DFT results

formula  system  method  remark  electron affinity (from the bulk band edge, polarization's positive face) [eV]  electron affinity (from the bulk band edge, polarization's negative face) [eV]
a free-standing (101) film of 8 cation layers cut from polar orthorhombic (Pca21) HfO2  polar axis c, with 3 H2O taken up on each face and 1 × (H⁺ taken off on the positive face and H⁺ added on the negative face) per 36 Å² cell  one-shot HSE06 on r2SCAN+rVV10 orbitals and geometries  not checked against measurements; some molecules are loosely bound and turn easily; sensitive to the arrangement of H; the k-mesh can miss a band edge  1.46  0.46